DFT results

otherwise hydrogen-covered silicon (001)-(2×1) surface with SB steps in the rebonded configuration, reaction SiHCl3(g) → SiCl3* + H* (dissociative adsorption) at the two atoms of the upper terrace's last dimer (bare Si and bare Si), 4.73 nm² cell; r²SCAN+rVV10; Si-Si bond length of the newly formed bond in the product 2.33 Å; new H-Si bond length in the product 1.49 Å